Simulation summary

When orthorhombic Fr2CuCrS4 (Fddd, no. 70) is calculated with r²SCAN+rVV10, the magnetization is 0.050 T and the spin polarization at the Fermi level is 100 %.

When monoclinic Ni6CuZn2 (C2/m, no. 12) is calculated with r2SCAN, the magnetization is 0.22 T and the spin polarization at the Fermi level is -54 %.

We ran r2SCAN on AgCuRuO4 (Imma) and found that its magnetization is 0.28 T and its spin polarization at the Fermi level is -57 %.

When orthorhombic La5Cu6 (Cmmm, no. 65) is calculated with r2SCAN, the magnetization is 0.046 T and the spin polarization at the Fermi level is 0.0 %.

When GaAlCrF6 (C2) is calculated with r²SCAN+U, the magnetization is 0.35 T.

When rhombohedral Zr3Co7Cu2 (R-3m, no. 166) is calculated with r2SCAN, the magnetization is 0.47 T and the spin polarization at the Fermi level is 24 %.

We ran r2SCAN on cubic CuMn4InSe8 (F-43m, no. 216) and found that its magnetization is 0.60 T and its spin polarization at the Fermi level is 99 %.

We ran r²SCAN+rVV10 on trigonal GaCr3Te6 (P3m1, no. 156) and found that its magnetization is 0.38 T and its spin polarization at the Fermi level is 73 %.

We ran r²SCAN+U on V2(PO4)(P2O7) (P-1) and found that its magnetization is 0.18 T.

When Li5Ni4FeO10 (C2/m) is calculated with r²SCAN+U, the magnetization is 0.62 T.

We ran r2SCAN on hexagonal MnAs and found that its magnetization is 1.23 T and its spin polarization at the Fermi level is 8 %. When it is measured, the saturation magnetisation is 0.842 T (298 K).

When hexagonal K3CoO3 (P6_3/m, no. 176) is calculated with r²SCAN+U, the magnetization is 0.33 T.